Computed values

## TiPt8 in I4/mmm, face: (3 0 1), rich: Pt
r2SCAN results
surface formation energy of the most stable termination of the (301) facet at the upper limit of the platinum chemical potential: 1.57 J m⁻²
WF of the (301) termination with the lowest surface energy at the Pt-rich chemical potential limit: 5.64 eV